Calculated properties

r2SCAN+rVV10 run on Be-alloyed rock-salt MgO containing 1 Be in place of Mg per 16 formula units, (001) film at -1% biaxial strain, space group Cm, pseudocubic axes a ≤ b (remark: not checked against measurements; includes local shifts around the defects) finished: mean polar displacement of Mg along a = 0.015 Å, mean polar displacement of Mg along b = 0.015 Å, mean polar displacement of Mg along c = 0.019 Å, ionic polarization from formal charges = 10.7 μC/cm²
r2SCAN+rVV10 run on Be-alloyed rock-salt MgO containing 4 Be in place of Mg per 16 formula units, one quasi-random cell, (111) film clamped to the lattice of NbN, space group P1, pseudocubic axes a ≤ b ≤ c (remark: not checked against measurements; the rock-salt cell is probably only metastable; the rock-salt cell is far from its ideal form; for one orientation of the dopants; includes local shifts around the defects) finished: mean polar displacement of Mg along a = 0.099 Å, mean polar displacement of Mg along b = 0.095 Å, mean polar displacement of Mg along c = 0.186 Å, ionic polarization from formal charges = 33.9 μC/cm²
r2SCAN+rVV10 run on rock-salt MgO with 4 Be for Mg in 16 formula units, one quasi-random cell, (001) film clamped to the lattice of VN, space group P1, pseudocubic axes a ≤ b (remark: not checked against measurements; includes local shifts around the defects) finished: mean polar displacement of Mg along a = 0.038 Å, mean polar displacement of Mg along b = 0.043 Å, mean polar displacement of Mg along c = 0.082 Å, ionic polarization from formal charges = 50.8 μC/cm²
PBEsol run on Ca-alloyed rock-salt MgO containing 4 Ca in place of Mg per 16 formula units, one quasi-random cell, stress-free, space group P1, pseudocubic axes a ≤ b ≤ c (remark: not checked against measurements; includes local shifts around the defects) finished: mean polar displacement of Mg along a = 0.000 Å, mean polar displacement of Mg along b = 0.001 Å, mean polar displacement of Mg along c = 0.001 Å, ionic polarization from formal charges = 0.1 μC/cm²
r2SCAN+rVV10 run on Be-alloyed rock-salt MgO containing 2 Be in place of Mg per 16 formula units, one quasi-random cell, (001) film clamped to the lattice of NbN, space group P1, pseudocubic axes a ≤ b (remark: not checked against measurements; includes local shifts around the defects) finished: mean polar displacement of Mg along a = 0.040 Å, mean polar displacement of Mg along b = 0.053 Å, mean polar displacement of Mg along c = 0.015 Å, ionic polarization from formal charges = 22.0 μC/cm²
LDA run on (110) MgO/BeO superlattice in the rock-salt structure, 2 and 2 cation planes in turn, stress-free, space group P1, pseudocubic axes a ≤ b (remark: not checked against measurements; the rock-salt cell is probably only metastable) finished: mean polar displacement of Mg along a = 0.000 Å, mean polar displacement of Mg along b = 0.000 Å, mean polar displacement of Mg along c = 0.112 Å, ionic polarization from formal charges = 90.3 μC/cm²
PBEsol run on Be-alloyed rock-salt MgO containing 5 Be in place of Mg per 16 formula units, lowest arrangement found, stress-free, space group P1, pseudocubic axes a ≤ b ≤ c (remark: not checked against measurements; the rock-salt cell is probably only metastable; includes local shifts around the defects) finished: mean polar displacement of Mg along a = 0.044 Å, mean polar displacement of Mg along b = 0.050 Å, mean polar displacement of Mg along c = 0.087 Å, ionic polarization from formal charges = 66.9 μC/cm²
r2SCAN+rVV10 run on Be-alloyed rock-salt MgO containing 4 Be in place of Mg per 16 formula units, one quasi-random cell, (111) film at 0% biaxial strain, space group P1, pseudocubic axes a ≤ b ≤ c (remark: not checked against measurements; for one orientation of the dopants; includes local shifts around the defects) finished: mean polar displacement of Mg along a = 0.045 Å, mean polar displacement of Mg along b = 0.050 Å, mean polar displacement of Mg along c = 0.073 Å, ionic polarization from formal charges = 51.8 μC/cm²
PBEsol run on Be-alloyed rock-salt MgO containing 2 Be in place of Mg per 16 formula units, one quasi-random cell, (111) film at +1% biaxial strain, space group P1, pseudocubic axes a ≤ b ≤ c (remark: not checked against measurements; includes local shifts around the defects) finished: mean polar displacement of Mg along a = 0.028 Å, mean polar displacement of Mg along b = 0.028 Å, mean polar displacement of Mg along c = 0.014 Å, ionic polarization from formal charges = 20.0 μC/cm²
PBEsol run on (001) MgO/BeO superlattice in the rock-salt structure, 7 and 1 cation planes in turn, stress-free, space group P21, pseudocubic axes a ≤ b (remark: not checked against measurements; functionals give different space groups) finished: mean polar displacement of Mg along a = 0.000 Å, mean polar displacement of Mg along b = 0.038 Å, mean polar displacement of Mg along c = 0.000 Å, ionic polarization from formal charges = 13.2 μC/cm²
r2SCAN+rVV10 run on Be-alloyed rock-salt MgO containing 6 Be in place of Mg per 16 formula units, one quasi-random cell, stress-free, space group P1, pseudocubic axes a ≤ b ≤ c (remark: not checked against measurements; the rock-salt cell is probably only metastable; the rock-salt cell is far from its ideal form; includes local shifts around the defects) finished: mean polar displacement of Mg along a = 0.046 Å, mean polar displacement of Mg along b = 0.069 Å, mean polar displacement of Mg along c = 0.012 Å, ionic polarization from formal charges = 36.1 μC/cm²
LDA run on (001) MgO/BeO superlattice in the rock-salt structure, 2 and 1 cation planes in turn, stress-free, space group Cmc21, pseudocubic axes a ≤ b (remark: not checked against measurements; the rock-salt cell is probably only metastable; functionals give different forms of the rock-salt cell; functionals give different space groups) finished: mean polar displacement of Mg along a = 0.121 Å, mean polar displacement of Mg along b = 0.000 Å, mean polar displacement of Mg along c = 0.000 Å, ionic polarization from formal charges = 39.1 μC/cm²